{"compound": "B2NSb", "space_group": "P3m1", "system": "-1% biaxial strain in the (0001) plane", "method": "GGA-PBE", "(0001) out-of-plane strain [%]": 0.382}
{"compound": "CrRb₃Cl₆", "space_group": "I4/mmm, No. 139", "method": "GGA-PBEsol", "average volume per atom [Å^3/atom]": 33}